Simulation summary

crystal  system  functional  remark  insertion energy of the intact molecule from the gas phase to a site beside the bond in the empty glass [eV]
hydrogenated amorphous silicon carbon nitride (SiCN:H) with 39 at.% H (model composition Si36N22C28H54)  reaction Si-N + HBr → Si-Br + H-N of one molecule with one Si-N bond, single site chosen for a low-energy product: bond length 1.79 Å, Si under attack bound to 4 N, departing N bound to 3 Si with angles of 112° and 127° to that bond  rev-vdW-DF2 on r2SCAN+rVV10 geometries  not checked against measurements; the glass is a bond-switching model  -0.36
organosilicate glass (SiCOH) with CH3/Si = 2/3 (Si27C18O45H54 model)  reaction Si-CH3 + CH3OH → Si-OCH3 + CH4 of one molecule with one Si-CH3 bond, single site chosen for a low-energy transition state: bond length 1.83 Å, Si under attack with 3 O and 1 C neighbors, departing C with 3 H and 1 Si neighbors and angles to the bond of 111°, 111° and 111°  r2SCAN+rVV10  not checked against measurements; the glass is a bond-switching model  -0.57